With DFT (r2SCAN), we obtain for titanium at the silicon position complexed with phosphorus at the carbon position in 4H-SiC [P63mc, No. 186] (on the quasi-cubic site of C and the quasi-cubic site of Si, net spin 0 μB at charge +1 and 1 μB at charge 0) (remark: such values missed their lab check) a structural relaxation energy of the q = +1 state from the atomic positions of the q = 0 state of 0.33 eV, a Huang–Rhys factor in charge state +1, starting from the geometry of charge state 0 of 4.8, an effective harmonic phonon energy of the q = +1 potential energy curve in the +1/0 configuration coordinate diagram of 59 meV, a structural relaxation energy of the q = 0 state from the atomic positions of the q = +1 state of 0.32 eV, a Huang–Rhys factor in charge state 0, starting from the geometry of charge state +1 of 4.7 and an effective harmonic phonon energy of the q = 0 potential energy curve in the +1/0 configuration coordinate diagram of 58 meV.
Calculations on a freestanding [0001]-oriented nanowire, 0.87 nm in diameter, of TaSi2 [P6222, No. 180] (27 atoms per repeat, as Ta9Si18) with DFT (r2SCAN) (remark: partly reconstructed from the ideal cut; magnetic here, unlike the bulk, perhaps spuriously) yield a Fermi-level DOS per atom of 0.318 states/(eV atom).
Calculations on CF2 adsorbed on hydroxylated monoclinic ZrO2(-111), with 2.3 terminal OH, 2.3 bridging OH and 2.3 H2O per nm² (coverage 0.75 per nm², reacted: CHF2 (with H from the surface, on O and Zr)) with rev-vdW-DF2//r2SCAN+rVV10 (remark: not checked against measurements; other products may be lower) yield a reaction energy for chemisorption from the gas, with reaction at the surface (negative = exothermic) of -3.16 eV.
Calculations on diffusion of the interstitial O along the coincidence interface of RuAl(110) with Ta-terminated WC-type TaN(0001) (matched at 6:10 surface cells, rotated by 24.7°, TaN strained by 1.6% and -0.5%) with DFT (PBEsol) (remark: the same calculation in r2SCAN missed its lab check; an idealized interface) yield an energy change on moving the defect from bulk RuAl to the boundary (negative if energetically favourable) of -1.88 eV.
Calculations on the O interstitial near the interface between HfO2/SiO2 and Si0.75Ge0.25(001) strained to Si (0.9 Å into the amorphous SiO2 from interface 1, the upper (001) face of Si0.75Ge0.25 against SiO2, bonded to 2 Si at charge 0, bonded to 2 Si at charge -2) with hybrid DFT (HSE06) (remark: one site in one model; the defect moves or rebonds away from this site; its depth differs with its charge) yield a M_tot (spin) for charge state -2 of 0.00 Bohr magnetons, a nearest-neighbour distance of the O atom (O–Si), q = -2 of 1.585 Å and an IAO charge on the oxygen atom (q = -2) of -0.92 e.
With ωB97M-V//ωB97X-D3(BJ), we obtain for the gas-phase dissociative electron attachment e⁻ + Sb(SMe)3 → Sb(SMe)2⁻ + SMe (remark: not checked against measurements) a thermochemical onset at 0 K of 0.61 eV.
Calculations on a substitutional magnesium atom complexed with a substitutional germanium atom in cubic diamond (C) (charge -1, spin 1/2, about Cs symmetry, nucleus: C with 3 C at 1.45 to 1.53 Å and 1 Mg at 1.84 Å, 2.25 Å from the atom with the most spin) with DD-PBE0 on HSE06 geometries yield an isotropic HFCC for ¹³C of 121 MHz, a ¹³C anisotropic hyperfine parameter b (A∥ = a + 2b) of 38.8 MHz and an atomic spin population (Voronoi partitioning) of 0.309 electrons.
Calculations on an O atom (bonded to 1 In and 3 Zn; 3.50 Å from the defect) at interstitial H (charge -1; as a hydroxyl; nearest metals Zn at 2.3 Å, Zn at 2.4 Å, Zn at 2.5 Å, In at 2.9 Å and Zn at 2.9 Å) in amorphous InGaZnO_x (In/Ga/Zn molar ratio 5/1/6) with DFT (r2SCAN) (remark: not checked against measurements; a learned potential made the glass; it may ionize in a larger cell; metals trap two of the electrons, and in HSE06 such forms are almost never as stable as charge +1; includes a lasting rearrangement of the glass; without the cell's charged background, about 0.2 eV higher per unit of positive charge; with the core hole its sign may differ) yield an O 1s binding energy shift without final-state effects, relative to the O average in the defect-free film of 0.19 eV and an O 1s binding energy shift without final-state effects, relative to the same atom in the absence of the defect of -0.23 eV.